Computed values

formula, space group, system, theory, remark, formation energy E_f [eV]
monoclinic AuPd₅, C2/m, "Au_{Pd}⁰ defect (site 3 of 3), 36-atom cell, Au-rich growth conditions", PET-OMat-S (machine-learned potential), -, -0.22
Si6CGe5, C222, "neutral Ge vacancy (site 2 of 3), 24-atom cell, from the pure elements", HSE06 hybrid DFT, doubtful: it includes the strain energy of another functional's geometry, 3.66
hexagonal AlTi₄C₂S, P-6m2, "V_{Ti}⁰ defect (site 1 of 2), relative to the pure elements, supercell of 32 atoms", optB88-vdW, doubtful: it includes the strain energy of another functional's geometry, 4.66
monoclinic ordered Cd₀.₄Zn₀.₆S₀.₂Te₀.₈, Cm, "Hᵢ⁰ defect, relative to the pure elements, supercell of 40 atoms", AM05, doubtful: it includes the strain energy of another functional's geometry, 0.72
cubic AlIrV₆, Pm-3, "v_{V}⁰ defect, relative to the pure elements, supercell of 32 atoms", LAK, doubtful: it includes the strain energy of another functional's geometry, 2.99
orthorhombic TaCa₅N₄F₂, Amm2, "V_{Ca}⁰ defect (5-fold site), relative to the pure elements, supercell of 36 atoms", HSE06 hybrid DFT, doubtful: it includes the strain energy of another functional's geometry, -1.11
tetragonal Pt₇HfCa₂P₃, I-4m2, "Hf_{Ca}⁰ defect, relative to the pure elements, supercell of 26 atoms", HSE06 hybrid DFT, doubtful: it includes the strain energy of another functional's geometry, 1.19
hexagonal Al₃TiZr₂, P6₃/mmc, "Zr_{Ti}⁰ defect, relative to the pure elements, supercell of 36 atoms", BEEF-vdW, doubtful: it includes the strain energy of another functional's geometry, 0.56
TaRu3B, Pm-3m, "neutral Ta-on-Ru antisite, 35-atom cell, from the pure elements", HSE06 hybrid DFT, doubtful: it includes the strain energy of another functional's geometry, 1.72
hexagonal Bi₃Ca₅O₁₂, P-62m, "Ca_{Bi}⁰ defect, relative to the pure elements, supercell of 40 atoms", HSE06 hybrid DFT, doubtful: it includes the strain energy of another functional's geometry, -1.97
hexagonal ordered Mg₀.₆₂₅Zn₀.₃₇₅, P6₃/mcm, "Heᵢ⁰ defect, relative to the pure elements, supercell of 32 atoms", r2SCAN meta-GGA, -, 1.26
Pb8Se3Te5, Pmm2, "neutral Se vacancy (site 3 of 3), 32-atom cell, from the pure elements", DFT (PBEsol), -, 2.24
cubic HgSr₂Ge, Fm-3m, "V_{Sr}⁰ defect, relative to the pure elements, supercell of 32 atoms", vdW-DF3-opt2, doubtful: it includes the strain energy of another functional's geometry, 2.43
rhombohedral NiRuTa₂Si₂, R3m, "Siᵢ⁰ defect, relative to the pure elements, supercell of 24 atoms", DFT (PBEsol), doubtful: a label or description may not fit the structure that was computed, 1.31
Cs2FeNiC6N6, Fm-3m, "neutral Cs vacancy, 32-atom cell, from the pure elements", DFT (PBEsol), -, 4.00
TaSi2C3, Cm, "neutral C-on-Si antisite (site 4 of 4), 36-atom cell, from the pure elements", r2SCAN meta-GGA, -, 3.51
monoclinic AuK₂AsS₄, P2₁/m, "V_{K}⁰ defect (11-fold site), relative to the pure elements, supercell of 32 atoms", PET-MAD-S 1.6+D3(BJ) (machine-learned potential), -, 4.04
hexagonal ZnAuNb₄C₂, P-6m2, "C_{Zn}⁰ defect, relative to the pure elements, supercell of 32 atoms", HSE06 hybrid DFT, doubtful: it includes the strain energy of another functional's geometry, 3.54
trigonal Cs₃H₂Br, P-3m1, "Hᵢ⁰ defect, relative to the pure elements, supercell of 24 atoms", SevenNet-0 (machine-learned potential), -, 0.05
Pd₂FeO₆, -, "Pd_{Fe}⁰ defect in a sheet, relative to the pure elements, supercell of 36 atoms", TM, doubtful: it includes the strain energy of another functional's geometry, 2.02
Sc3Ga3Al2N8, P-4, "neutral Ga-on-Sc antisite (site 2 of 2), 32-atom cell, from the pure elements", r2SCAN meta-GGA, -, 2.28
monoclinic Sc₆Te₂Se, C2/m, "Seᵢ⁰ defect, relative to the pure elements, supercell of 27 atoms", HSE06 hybrid DFT, doubtful: it includes the strain energy of another functional's geometry, -1.33
tetragonal mercury indium sulfide, I4₁/amd, "V_{In}⁰ defect, relative to the pure elements, supercell of 28 atoms", r²SCAN+D3(BJ)-ATM, -, 6.11
rhombohedral ordered ZrW₀.₅Mo₁.₅, R-3m, "V_{Zr}⁰ defect, relative to the pure elements, supercell of 24 atoms", DFT (PBEsol), -, 5.87